r²SCAN+rVV10 run on Cs4V2O7 (space group C2/m) finished: V/N = 21.2 A^3/atom
DFT-r2SCAN run on CaCuIn5 (space group P4/mmm) finished: V/N = 23.6 A^3/atom